Calculated properties

* SiGe (P3m1), +1.5% biaxial strain in the (0001) plane: DFT (PBEsol) strain normal to the (0001) plane -0.606 %
* ZrSiO4 (P2): revTPSS calculated band gap 4.73 eV [expt.: ZrSiO4 (body-centred tetragonal, I41/amd): band gap 6.5 eV (approximate experimental value)]
* ideal beta-cristobalite GeO2: DFT (PBEsol) density 2.768 g/cm³, mean distance to the nearest neighbour 1.721 Å, lattice constant a 7.948 Å, mean distance from the Ge site to its 4 nearest neighbours 1.721 Å [expt.: GeO2 (α): density 6.239 g/cm³]
* PbSiCSn (R3m), same cell size and shape as GeSiCSn: r²SCAN+rVV10 mean distance to the nearest neighbour 2.158 Å, mean distance from the Pb site to its first shell of neighbours 2.677 Å
* AuAl2Bi2 (C2/c), uniaxial ε_[001] = +1%, ε_⊥ = 0: DFT (PBEsol) density of states within about 0.2 eV of the Fermi level 0.367 states/eV per atom, energy relative to the unstrained cell 0.944 meV/atom, uniaxial stress, positive in tension 1.068 GPa
* KNaMgF4 (I4mm), under biaxial strain of -3.6% in the (001) plane: HSE06@PBE calculated smallest direct gap 8.763 eV
* Ti3HfCN3 (R3m), ε_biax = +2% in the (0001) plane, all other strains zero: DFT (PBE) density of states within about 0.2 eV of the Fermi level 0.377 states/eV per atom, energy relative to the unstrained cell 15.28 meV/atom, mean in-plane stress, positive in tension 11.60 GPa
* Ga2AlP2As (P3m1), on the lattice of In2AlP2As: MACE-MPA-0 (machine-learned potential) shear modulus (Hill average) 31.15 GPa, Young's modulus (Hill average) 71.19 GPa, elastic constant C11 81.03 GPa, elastic constant C12 13.72 GPa, elastic constant C13 6.37 GPa, elastic constant C33 83.82 GPa
* tetragonal perovskite PbTiO3, +1.6% uniaxial strain parallel to [001]: SCAN (remark: doubtful: it relaxed to a cell whose proportions differ from the given one's by over 8%) lowest optical phonon at the zone centre (negative if imaginary) 96.58 cm⁻¹
* HfZn2 (Fd-3m), on the lattice of HfW2: DFT (PBEsol) lowest optical phonon at the zone centre (negative if imaginary) 70.63 cm⁻¹
* Ru2CoAg (Pmmm): DFT (PBE) energy of formation 0.48 eV per atom
* LuScAuGa (F-43m): PET-OMat-S (machine-learned potential) shear modulus (Hill average) 27.99 GPa, Young's modulus (Hill average) 75.59 GPa, elastic constant C11 109.1 GPa, elastic constant C12 71.79 GPa, elastic constant C44 36.72 GPa, Poisson's ratio (Hill average) 0.350